Computed values

compound & space group & functional & interband part of Im ε(ω) at a photon energy of 3 eV & interband part of Im ε(ω) at a photon energy of 5 eV \\
\hline
Ba2 Pt1 Rh1 Zn6 & Fm-3m, no. 225 & r2SCAN meta-GGA & 15 & 6.6 \\